First-principles data

compound; space group; system; method; remark; calculated band gap [eV]
Bi2Sb4Se3Te6; -; nanosheet, both in-plane lattice constants changed by +1%; HSE06; -; 0.98
MgZnHg6SeSTe6; R3m, no. 160; (0001) plane strained biaxially by +1.5%; LDA; doubtful: the gap is so narrow that the bands may be crossed or inverted; 0.03
lithium tantalum niobium oxide Li2TaNbO6; R3, no. 146; under uniaxial strain of +0.8% in the [0001] direction; PBEsol; -; 3.38
gallium aluminum nitride Ga5AlN6; P31m, no. 157; -; HSE03; -; 3.14
CdAlTlTe4; I-4; -; HSE06@PBE; -; 1.04
Zr2Ge2PI; P4mm, no. 99; -; PBEsol; -; 0.00
Cd3Zn3SSe5; P3m1, no. 156; -; RPBE; -; 0.83
ordered AlAs0.5Sb0.5; Pmm2, no. 25; -; r2SCAN; -; 1.31